Computed values

Ti4MoCu3 (space group P4mm) was studied in PBEsol, where its bulk modulus equals 151 GPa.
Within PBEsol, Mg6Tl2N (space group Fm-3m) is found to have a bulk modulus of 51 GPa.
Within SOGGA, Li2BeZnSb2 (space group P-4m2) is found to have a bulk modulus of 52 GPa.
CaInLaGa (space group F-43m) was studied in PBEsol, where its bulk modulus equals 48 GPa.